DFT results

DFT-LDA predicts that hexagonal neptunium triiodide (NpI3) (space group P63/m, no. 176) (remark: not the ground state) has a largest spin moment on one atom of 3.850 μB.
DFT (PBE) predicts that BaCo6Ni3As5 (space group P63/mmc) has a largest spin moment on one atom of 0.220 μB.
GW (G₀W₀@r²SCAN) predicts that La3NbO7 (space group Pnma) (+2.4% biaxial strain in the (100) plane, other dimensions held) has a calculated band gap of 4.79 eV. In the lab, unstrained La3NbO7 (phase not stated) shows a band gap of 3.9 eV (powder).
TASK predicts that tetragonal SnGeSi6 (space group I-4, no. 82) (under biaxial strain of -1.2% in the (100) plane) has an electron effective mass of 0.27 m_e.